Calculated properties

InAl5N3As3 (Cm)
functional: PBEsol
formation energy from the elements: -0.5 eV per atom